First-principles data

r2SCAN+rVV10//rev-vdW-DF2 run on solid-phase Co(C5H5)2, hypothetical molecular crystal isostructural with its iron counterpart, space group P21/c, 2 formula units per primitive cell (remark: the same calculation in rev-vdW-DF2 missed its lab check on differences between like compounds) finished: sublimation energy excluding zero-point and thermal contributions = 87.1 kJ/mol, molar sublimation enthalpy Δ_subH_m(298 K) = 81.6 kJ/mol
r2SCAN run on amorphous oxide of Ga and Zn in the atomic ratio 1:1, Ga atom (bonded to 4 O at 1.79 to 1.92 Å), quenched, defect-free, sample ID 1 (remark: such values missed their lab check; a learned potential made the glass) finished: C_Q (e²qQ/h) of ⁷¹Ga = 23.5 MHz, ηQ = 0.27
r2SCAN+rVV10//rev-vdW-DF2 run on Ga(C7H13N)Cl2H in the solid state (where C7H13N has the SMILES string C1CN2CCC1CC2), molecular crystal, space group Pbcm, 4 formula units per primitive cell (remark: the same calculation in rev-vdW-DF2 missed its lab check on differences between like compounds; melting and decomposition are ignored) finished: log₁₀(P_sat/Pa) at 25 °C = -4.1, log₁₀(P_sat/Pa) at 100 °C = -0.3, log₁₀(P_sat/Pa) at 150 °C = 1.5, log₁₀(P_sat/Pa) at 200 °C = 2.9, sublimation temperature T_sub at a vapour pressure of 1 mmHg = 444 K
r2SCAN+rVV10 run on 4H-SiC(0001), with one H on each top Si atom, after adsorbing 2.0 HF per nm², simulation cell with a 0.98 nm² cross-section parallel to the surface (remark: a rebuilt layer, which a real surface needn't reach; from a provisional projection; on the hexagonally stacked one of this polytype's two terraces) finished: average ICOHP of the F-Si bonds for added F coordinated to 1 Si = -8.59 eV, mean ICOBI per F–Si bond, added F with 1 Si neighbours = 0.65
ωB97M-V//ωB97X-D3(BJ) run on gaseous SiF(OH)2, name: fluorodihydroxosilicon finished: E(cation, optimized) − E(cation, neutral geometry) = -1.54 eV, negative-ion energy change on relaxing from the neutral's geometry = -0.72 eV
r2SCAN-D4//ωB97X-D3(BJ) run on gas-phase dissociative electron attachment e⁻ + Si(CH2SiMe3)Cl3 → SiCl3⁻ + CH2SiMe3 (remark: not checked against measurements) finished: minimum energy thermochemically required for the reaction at 0 K = 1.02 eV
harmonic transition-state theory on r2SCAN+rVV10//rev-vdW-DF2 run on SiClCH3* → CH3* + SiCl* on Si-terminated TaSi2(10-12) (remark: the same calculation in rev-vdW-DF2 missed its lab check on barriers; a lower path, on which other bonds change too, may exist) finished: log10 of the forward rate coefficient in s⁻¹ at 200 °C = -1.3, log10 of the forward rate coefficient in s⁻¹ at 300 °C = 1.2, log10 of the forward rate coefficient in s⁻¹ at 400 °C = 2.9, log₁₀(k_−1/s⁻¹), reverse step, per site with θ = 1 for each reacting adsorbate, T = 300 °C = -2.2
HSE06 on r2SCAN geometries run on GaN [P63mc], Zr on Ga's site at the I1 stacking fault on (0001), charge +1 (remark: not checked against measurements) finished: dopant segregation energy at the site closest to the fault plane, taken from the side of the polar fault with the lower dopant energy, negative values meaning segregation is favored = 0.030 eV, dopant segregation energy at the most favorable site near the fault, taken from the side of the polar fault with the lower dopant energy, negative values meaning segregation is favored = 0.003 eV
LAK on r2SCAN geometries run on amorphous In-Ga oxide (In:Ga = 2:1), Ga atom (bonded to 4 O; 3.54 Å from the defect) at an O vacancy (charge +2; the missing O was bonded to 3 In and 1 Ga; nearest metals Ga at 2.1 Å, In at 2.4 Å, In at 2.6 Å, Ga at 3.2 Å and In at 3.3 Å) (remark: such values missed their lab check; a learned potential made the glass) finished: C_Q (e²qQ/h) of ⁷¹Ga = 22.1 MHz
RPBE on r2SCAN+rVV10 geometries run on one W atom on free-standing monolayer 1H-MoTe2 with one Mo vacancy (remark: not checked against measurements; leaving the opening costs more) finished: penetration barrier through the sheet from the most stable site = 7.54 eV
PBEsol on r2SCAN+rVV10 geometries run on unsupported (001) nanosheet comprising 6 cationic layers of orthorhombic Pca21-Hf0.5Zr0.5O2, polar axis c, Hf and Zr in alternate planes, 1×2 cell, with 2 × (OH⁻ added on the positive face and H⁺ added on the negative face), doped with 2 N for O and 1 O vacancy per 53 Å² cell, dopants in the outermost cation layer at the polarization's negative face (remark: the same calculation in r2SCAN+rVV10 missed its lab check; includes a lasting rearrangement of the host; includes the doped film's leaving its phase with the dopants in the middle) finished: dopant segregation energy with respect to the film centre (negative if favourable) = -0.568 eV per N
r2SCAN-D4//ωB97X-D3(BJ) run on dissociative electron attachment to gas-phase CHF2Br yielding H⁻ and CF2Br (remark: not checked against measurements) finished: minimum energy thermochemically required for the reaction at 0 K = 3.34 eV
ωB97M-V//r2SCAN+rVV10 run on amorphous TiO2 with 4.1 OH per nm², H2 adsorbed on a full inhibitor layer of acetylacetone (enol) (bound by Hacac + OH* → C5H7O2* + H2O; 2.0 per nm²), 1.46 nm² cell (remark: r2SCAN+rVV10 missed its lab check on layers' densities and losses; one patch of a glass that a learned potential made) finished: molecular adsorption energy (negative if bound) = -0.16 eV
PBE0-D3(BJ)//ωB97X-D3(BJ) run on gaseous HfI2, name: hafnium diiodide finished: singlet-to-triplet electronic energy change = 0.20 eV
RPBE//rev-vdW-DF2 run on detachment of the CCH2CH2CHCHCH2CH2CH ring from Ru(cyclo[CCH2CH2CHCHCH2CH2CH])(CO)3* on Ru(0001), with the ring and Ru(CO)3 both remaining adsorbed (remark: a ligand is bound by another atom than usual; the saddle is mainly another motion than the bond's breaking) finished: energy barrier for the surface reaction from the adsorbed initial state = 0.05 eV
optB86b-vdW on r2SCAN geometries run on Al3Sc [Pm-3m], Ge on Sc's site (remark: not checked against measurements) finished: dissolution energy of Ge with elemental bulk Ge and Sc as reference states = 3.15 eV